Calculated properties

Crystal, Case, Functional, Remark, Result
Si(100)-(2×1):H with one H on each dimer atom, "etch step H2O2(g) → H2O (near the surface, with no covalent bond to it) + O (on its neighbour Si and the site's own Si), with the surface's Si-Si (the named bond) parted (the first reaction of H2O2 near the Si-Si back bond of (*Si)SiF3; once the site has reacted with 2 HF), surface area of 1.18 nm² per cell", HSE06-D3(BJ)//r2SCAN+rVV10 with a CCSD(T) cluster correction, r2SCAN+rVV10 missed its lab check on barriers; another bond may react more easily, activation barrier relative to the adsorbed state 0.92 eV; transition-state energy relative to the separated reactants 0.62 eV; reverse barrier 6.49 eV; overall barrier (largest rise from any state to a later one) 0.92 eV
"H-precovered Si0.75Ge0.25(001)-(2×1), reaction site excepted", "reaction Cl* + H* → HCl(g) (recombinative desorption) at neighbouring atoms of two dimers in one row (Si-Cl and Si-H), A = 2.41 nm² per surface cell", r2SCAN+rVV10, this method missed its lab check on barriers; a lower path may exist; one random arrangement of the alloy; the saddle may be that of another motion, forward activation energy 3.21 eV; reverse barrier height with respect to the products in their adsorbed state 0.05 eV; overall energy barrier including desorption (largest rise from any state to a later one) 3.21 eV
otherwise H-terminated Ge(001)-2×1 with −3.0% in-plane strain, "reaction Cl* + H* → HCl(g) (recombinative desorption) with one atom from each of two neighbouring top atoms that aren't dimerised (GeH-Cl and GeH-H), A = 2.41 nm² per surface cell", RPBE//r2SCAN+rVV10, r2SCAN+rVV10 missed its lab check on barriers; a lower path may exist, forward activation energy 1.62 eV; reverse barrier height with respect to the products in their adsorbed state 1.49 eV
otherwise H-covered 4H-SiC(000-1) with bilayer steps, "reaction Br* + H* → HBr(g) (recombinative desorption) at an atom of a step's edge and a top atom bonded to it (Si-Br and C-H), 2.62 nm² cell", rev-vdW-DF2//r2SCAN+rVV10, r2SCAN+rVV10 missed its lab check on barriers; the saddle may be that of another motion, forward activation energy 3.45 eV; reverse barrier height with respect to the products in their adsorbed state 0.09 eV; overall energy barrier including desorption (largest rise from any state to a later one) 3.71 eV
clean Si(001)-(2×1) with one Ge atom in the nearest equivalent top-layer site not bonded to the reaction site, "reaction Si2H6(g) → Si2H5* + H* (dissociative adsorption) at the two atoms of one dimer (bare Si and bare Si), A = 2.36 nm² per surface cell", HSE06-D3(BJ)//r2SCAN+rVV10, r2SCAN+rVV10 missed its lab check on barriers, activation barrier relative to the adsorbed state 0.25 eV; transition-state energy relative to the separated reactants -0.58 eV; reverse barrier 2.08 eV; overall energy barrier (largest rise from any state to a later one) 0.25 eV
low-cristobalite SiO2(101) with 4.9 single silanol groups per square nanometre, "reaction O-H* + HfCp2Me2 → O-Hf(C5H5)2Me* + CH4 (first ligand exchange), A = 1.63 nm² per surface cell", HSE06-D3(BJ)//r2SCAN+rVV10, r2SCAN+rVV10 missed its lab check on barriers, activation barrier relative to the adsorbed state 0.38 eV; transition-state energy relative to the separated reactants -0.43 eV; reverse barrier height with respect to the products in their adsorbed state 2.38 eV; overall energy barrier including desorption (largest rise from any state to a later one) 0.38 eV
bare Ru(0001), "reaction Ru(EtCp)(NC4H4) → Ru(EtCp)* + NC4H4* (Ru(EtCp)(NC4H4) = (ethylcyclopentadienyl)(pyrrolyl)ruthenium), 1.01 nm² cell", rev-vdW-DF2//r2SCAN+rVV10, r2SCAN+rVV10 missed its lab check on barriers; a higher saddle may lie on the way; crowded by its periodic images; the adsorbed molecule has a nearly broken bond, activation energy from the adsorbed state 0.77 eV
amorphous SiC:H dielectric whose H atomic fraction is 42% (represented by Si40C44H60), "reaction Si-Si + H2O → Si-OH + H-Si of one molecule with one Si-Si bond, at the bond giving the lowest saddle point located", r2SCAN+rVV10, "barely checked against measurements; the glass is a bond-switching model; probably about 0.2 eV too low, to judge by coupled cluster on molecules", activation energy E_a from the lowest-energy pre-reaction state at the bond 1.70 eV
TiO2 glass, "reaction Ti-O + H2 → Ti-H + H-O of one molecule with one Ti-O bond, for cleavage of one 1.87 Å bond selected for a low transition-state energy, where the attacked Ti has 5 O neighbors and the departing O has 3 Ti neighbors, with angles of 101° and 124° to the bond at that O", r2SCAN+rVV10, "barely checked against measurements; a learned potential made the glass; other bonds change too; probably about 0.2 eV too low, to judge by coupled cluster on molecules; the search is unsure in glasses with a metal; reducing the cations instead may be far more favourable; includes the molecule's move from another atom, where it may react more easily; the attacked bond doesn't fully break", activation energy E_a from the lowest-energy pre-reaction state at the bond 0.44 eV
beta-Si3N4 (0001) with 6.0 OH and 6.0 NH groups per nm², "reaction O-H* + MoCl5 → O-MoCl4* + HCl, A = 1.50 nm² per cell", optB88-vdW//r2SCAN+rVV10, r2SCAN+rVV10 missed its lab check on barriers; a higher saddle may lie on the way; includes a surface proton's move; the slab has a lower form, activation energy from the adsorbed state 1.62 eV
clean TiSi2(001) with the C54 structure, "reaction Hacac → acac* + H* (by O-H scission; Hacac = acetylacetone (enol)), A = 1.57 nm² per cell", rev-vdW-DF2//r2SCAN+rVV10, r2SCAN+rVV10 missed its lab check on barriers; its electronic state is in doubt; other bonds change too; the slab has a lower form, activation energy from the adsorbed state 0.86 eV; transition-state energy relative to the separated reactants -1.43 eV
unpassivated W(110) surface, "reaction SiMe3* → SiMe2* + Me* (further dissociation; following SiMe3(NMe2) → SiMe3* + NMe2*; the grafted Si is bonded to three W of the surface), A = 1.13 nm² per surface cell", r2SCAN+rVV10, not checked against measurements, forward activation energy 0.48 eV; reverse barrier 0.45 eV
AlN(10-10) with adsorbed OH (one per top Al) and H (one per top N), "reaction O-H* + SiMe3(NMe2) → O-SiMe3* + HNMe2 (first ligand exchange), A = 0.93 nm² per surface cell", rev-vdW-DF2//r2SCAN+rVV10, r2SCAN+rVV10 missed its lab check on barriers, activation barrier relative to the adsorbed state 0.93 eV; transition-state energy relative to the separated reactants 0.27 eV; reverse barrier height with respect to the products in their adsorbed state 1.33 eV; overall energy barrier including desorption (largest rise from any state to a later one) 0.93 eV
disordered RuO2 on Ru(0001) with an OH density of 3.8 nm⁻² (ruthenium native-oxide model), "reaction HfCl4 → HfCl3* + Cl*, A = 1.57 nm² per cell", RPBE//r2SCAN+rVV10, "r2SCAN+rVV10 missed its lab check on barriers; from a constrained structure, not a true saddle; includes a change of the surface's moments; its electronic state is in doubt; one patch of a glass that a learned potential made", activation energy from the adsorbed state 0.32 eV
otherwise pristine GaP(001)-2×4 in the mixed-dimer model, "reaction C2H5* → H* + C2H4(g) (β-hydride elimination; the group's β H atom goes to a surface P atom that is bonded to its site) at the two atoms of one dimer (Ga-C2H5 and bare P), A = 2.36 nm² per surface cell", HSE06-D3(BJ)//r2SCAN+rVV10, not checked against measurements, forward activation energy 1.09 eV; reverse barrier height with respect to the products in their adsorbed state 0.33 eV; overall energy barrier including desorption (largest rise from any state to a later one) 1.12 eV
"amorphous Si2N2O (1.7 NH2/nm², 3.4 OH/nm², 3.4 NH/nm²)", "reaction O-H* + Ge2H6 → O-GeH3* + GeH4, A = 1.18 nm² per cell", optB88-vdW//r2SCAN+rVV10, r2SCAN+rVV10 missed its lab check on barriers; a lower path may exist; its edge-sharing tetrahedra may be unusually reactive; one patch of a glass that a learned potential made; the saddle may be that of another motion; the slab has a lower form, activation energy from the adsorbed state 1.67 eV; transition-state energy relative to the separated reactants 1.10 eV
uncovered GaN (10-10) crystal face, "etch step NF3(g) → 3 F (each on 1 Ga) + N (on 1 N), which frees N2 (NF3 breaking its N-F bond), simulation cell of 0.99 nm²", RPBE//r2SCAN+rVV10, not checked against measurements, activation barrier relative to the adsorbed reactants 0.12 eV; transition-state energy relative to the separated reactants 0.29 eV; reverse barrier 7.67 eV; overall energy barrier (largest rise from any state to a later one) 0.29 eV
clean (100)-oriented TiN surface, "reaction MoCl5 → MoCl4* + Cl* at a full inhibitor layer of ethanol (bound by EtOH → C2H5O* + ½ H2; 6.7 per nm²), A = 1.78 nm² per cell", r2SCAN+rVV10, "not checked against measurements; an unconfirmed saddle; the adsorbed precursor is ionized, so this holds only at about one per cell", activation energy from the adsorbed state 0.66 eV
(100) HfF4, "ligand transfer F* + BCl3 → Cl* + BFCl2, which hands Cl to a top Hf atom (originally bonded to 6 F), surface area of 1.52 nm² per cell", ωB97M-V//r2SCAN+rVV10, r2SCAN+rVV10 missed its lab check on barriers, activation barrier relative to the adsorbed state 0.28 eV; transition-state energy relative to the separated reactants -0.33 eV; energy barrier of the back reaction from the adsorbed products 0.33 eV; overall barrier including desorption (largest rise from any state to a later one) 0.28 eV
"fluorinated wurtzite ZnO(10-10), with 11.9 F per nm²", "ligand transfer F* + Hhfac → hfac* + HF, which hands hfac to a top Zn atom (originally bonded to 4 F and 1 O), 1.34 nm² cell", rev-vdW-DF2//r2SCAN+rVV10, "r2SCAN+rVV10 missed its lab check on barriers; a lower path may exist; the saddle may be that of another motion; the surface is metastable, as it has a lower form", activation barrier relative to the adsorbed state 0.31 eV; transition-state energy relative to the separated reactants -0.27 eV; energy barrier of the back reaction from the adsorbed products 0.12 eV; overall barrier including desorption (largest rise from any state to a later one) 0.49 eV
bare Mo(110), "reaction SiMe3(NHSiMe3) → SiMe3* + NHSiMe3* (SiMe3(NHSiMe3) = hexamethyldisilazane), 1.12 nm² cell", optB88-vdW//r2SCAN+rVV10, "r2SCAN+rVV10 missed its lab check on barriers; from a constrained structure, not a true saddle", activation energy from the adsorbed state 0.16 eV; transition-state energy relative to the separated reactants -0.76 eV
"Cu2O(100) with a bridging OH density of 5.6 nm⁻², as a model of the native oxide on Cu", "reaction H2 → H* + H*, A = 1.43 nm² per cell", rev-vdW-DF2//r2SCAN+rVV10, r2SCAN+rVV10 missed its lab check on barriers; a higher saddle may lie on the way; a lower path may exist, activation energy from the adsorbed state 1.40 eV; transition-state energy relative to the separated reactants 1.33 eV
hydroxylated bixbyite In2O3(111) surface with a bridging OH density of 3.4 nm⁻², "reaction O-H* + Hf(NMe2)4 → O-Hf(NMe2)3* + HNMe2 (first ligand exchange), A = 1.78 nm² per surface cell", RPBE//r2SCAN+rVV10, r2SCAN+rVV10 missed its lab check on barriers; a barrierless path may exist; a lower path may exist, activation barrier relative to the adsorbed state 0.28 eV; transition-state energy relative to the separated reactants 0.74 eV; reverse barrier height with respect to the products in their adsorbed state 0.24 eV; overall energy barrier including desorption (largest rise from any state to a later one) 0.74 eV
"chlorinated m-HfO2(-111), Cl areal density 9.2 × 10¹⁴ cm⁻²", "ligand transfer Cl* + Hacac → acac* + HCl, which hands acac to a top Hf atom (originally bonded to 4 O and 3 Cl), surface area of 1.31 nm² per cell", HSE06-D3(BJ)//r2SCAN+rVV10, r2SCAN+rVV10 missed its lab check on barriers; a higher saddle may lie on the way; a lower path may exist; includes the strain of a crowded layer, activation barrier relative to the adsorbed state 1.39 eV; transition-state energy relative to the separated reactants 0.78 eV; overall barrier including desorption (largest rise from any state to a later one) 1.39 eV